Calculated properties

| Formula | System | Theory | Remark | Quadrupole coupling constant C_Q of ¹¹⁵In [MHz] |
|---|---|---|---|---|
| amorphous InGaZnO4 of low density (5.53 g/cm³) | In atom (bonded to 5 O; to 6 O without the defect; 2.67 Å from the defect) at an O vacancy (charge +2; the missing O was bonded to 2 In, 1 Ga and 1 Zn; nearest metals Ga at 2.0 Å, Zn at 2.0 Å, In at 2.2 Å, In at 2.7 Å and In at 2.8 Å) | HSE06 on r²SCAN geometries | such values missed their lab check, which had only other elements; a learned potential made the glass | 149 |